Compound & Space group & System & Theory & Result \\
\hline
SnSiO4 & R-3m, rhombohedral & - & rigid-ion Morse (force field) & isotropic shear modulus μ (Hill approximation) 22.56 GPa; E_VRH 62.83 GPa; elastic stiffness constant C11 139.2 GPa; elastic stiffness constant C12 83.07 GPa; elastic stiffness constant C13 70.44 GPa; elastic stiffness constant C33 151.9 GPa \\
AlGa3Sb4 & P-43m, cubic & biaxially strained by -3.6% in the (110) plane, cell otherwise fixed & GGA-PBE & calculated E_g 0.2 eV \\
Sn2S3Se & Pm, monoclinic & (100)-plane biaxial strain: +3% & r2SCAN+rVV10 & hole effective mass (harmonic mean over directions) 0.467 m0; E_strained − E_unstrained 18.99 meV/atom; ⟨σ_∥⟩ (tension positive) 4.075 GPa \\
ZrTaC2 & R-3m, rhombohedral & +1.2% axial strain in the [0001] direction & GGA-PBEsol & mean strain normal to the load axis -0.289 % \\